When a Cl atom (bonded to Si, and to Ir of the surface) of intact adsorbed SiCl2 on bare Ir(111) (coverage 0.98 per nm²) is calculated with r²SCAN ΔSCF on r²SCAN+rVV10 geometries (remark: not checked against measurements; at best metastable, as a reacted form is lower), the Cl 2p3/2 BE shift (after adding the work function of the surface without adsorbates, reference: Cl attached to Si in SiCl₂ vapor) is -1.82 eV, the Cl 2p3/2 BE shift, initial-state part (adsorbate-free surface WF added, reference: Cl bonded to Si in gas-phase SiCl₂) is 1.06 eV and the electronic relaxation part of the work-function-corrected chlorine 2p3/2 XPS shift vs. Cl attached to Si in SiCl₂ vapour (Φ of the adsorbate-free surface added) is -2.88 eV.